We ran PBE0 on LiSb3O4Cl2 (Amm2) (+1% equibiaxial strain in (100)) (remark: without LO-TO splitting) and found that its ω_max(Γ) is 586 cm-1.